| Compound | Space group | Theory | Result |
|---|---|---|---|
| cubic Laves phase Zn2Hf | - | the RPA on formation and cohesion (on r2SCAN's orbitals) | cohesive energy by the RPA 3.02 eV per atom; formation energy by the RPA -0.17 eV per atom |
| Ni4ZnO6 | Cmcm, no. 63 | r2SCAN | magnetic moment 0.0 μB per atom |